Computed values

crystal & space group & case & functional & remark & specific surface energy [J/m^2] & observed \\
\hline
WRuO$_4$ & Cmmm, orthorhombic & (010) facet, d$_{slab}$ = 6.8 Å & DFT (PBEsol) & - & 1.23 & - \\
zinc-blende GaSb & F-43m & (110) surface, 4.4 Å film & DFT (PBEsol) & doubtful: it includes the strain energy of another functional's geometry & 0.48 & - \\
body-centered tetragonal In & - & (001) facet, d$_{slab}$ = 13.5 Å & PET-OMAD-S (machine-learned potential) & doubtful & 0.44 & In (I4/mmm): mean surface energy = 0.63 J/m² (generally measured just below the melting point) \\
CrB-type CaSi & Cmcm & (001) surface, 3.9 Å film & DFT (PBEsol) & - & 0.97 & - \\
WGeSi & I4mm & (110) surface, 11.6 Å film & revPBE & doubtful: it includes the strain energy of another functional's geometry & 1.84 & - \\
InBAs$_2$ & R3m, rhombohedral & (11$\bar{2}$0) facet, d$_{slab}$ = 3.8 Å & revPBE+D3(BJ) & - & 0.46 & - \\
Li$_3$Sc$_2$AlAs$_3$I$_3$ & P31m, trigonal & (10$\bar{1}$0) facet, d$_{slab}$ = 6.0 Å & PET-OMat-S (machine-learned potential) & - & 0.46 & - \\
In$_3$PAsSb & Imm2, orthorhombic & (100) facet, d$_{slab}$ = 4.4 Å & DFT (PBE) & - & 0.35 & - \\
LaI & P6$_3$/mmc, hexagonal & (11$\bar{2}$0) facet, d$_{slab}$ = 6.0 Å & DFT (PBEsol) & doubtful: it includes the strain energy of another functional's geometry & 0.75 & - \\
Ga$_5$NP$_3$As & Imm2, orthorhombic & (100) facet, d$_{slab}$ = 3.8 Å & DFT (PBEsol) & - & 0.63 & - \\
cubic BaF$_2$ & - & (111) facet, d$_{slab}$ = 18.0 Å & DFT (r2SCAN) & doubtful: it includes the strain energy of another functional's geometry & 0.35 & surface energy = 0.28 J/m² ((111) face, extrapolated to 0 K, cleavage or contact angle) \\
W$_4$Re & R$\bar{3}$m, rhombohedral & (0001) facet, d$_{slab}$ = 13.6 Å & DFT (PBE) & doubtful: it includes the strain energy of another functional's geometry & 3.49 & - \\
Mg$_2$Cu & Fddd, orthorhombic & (010) facet, d$_{slab}$ = 8.9 Å & PET-MAD-S 1.6 (machine-learned potential) & - & 1.13 & - \\
Ba$_2$AlSb & Amm2, orthorhombic & (010) facet, d$_{slab}$ = 10.5 Å & DFT (PBE) & - & 0.60 & - \\
hcp Y & P6$_3$/mmc, hexagonal & (10$\bar{1}$0) facet, d$_{slab}$ = 12.5 Å & rVV10 & doubtful: it includes the strain energy of another functional's geometry & 1.09 & - \\
TiCu$_2$ & Cmcm, orthorhombic & (001) facet, d$_{slab}$ = 8.7 Å & DFT (r2SCAN) & - & 1.77 & - \\
gamma-MoC & - & (11$\bar{2}$0) facet, d$_{slab}$ = 5.8 Å & DFT (PBE) & - & 3.33 & - \\
TiGeSi & Fdd2 & (010) surface, 4.3 Å film & DFT (PBEsol) & - & 1.78 & - \\
wurtzite AlP & - & (10$\bar{1}$0) facet, d$_{slab}$ = 6.7 Å & DFT (r2SCAN) & - & 0.90 & - \\
Hg$_6$SeTe$_5$ & Cm, monoclinic & (010) facet, d$_{slab}$ = 20.5 Å & Stillinger-Weber (force field) & - & 0.43 & - \\
C49 TiSi2 & Cmcm & (001) surface, 8.8 Å film & DFT (r2SCAN) & doubtful: it includes the strain energy of another functional's geometry & 1.66 & - \\
Ta$_3$CN$_2$ & Imm2, orthorhombic & (010) facet, d$_{slab}$ = 13.5 Å & DFT (PBE) & doubtful: it includes the strain energy of another functional's geometry & 3.51 & - \\
cuprite Cu$_2$O & - & (111) facet, d$_{slab}$ = 7.3 Å & DFT (PBE) & - & 0.87 & - \\
LaAgZnAs$_2$ & P3m1, trigonal & (11$\bar{2}$0) facet, d$_{slab}$ = 6.4 Å & PET-MAD-S 1.6 (machine-learned potential) & - & 0.81 & - \\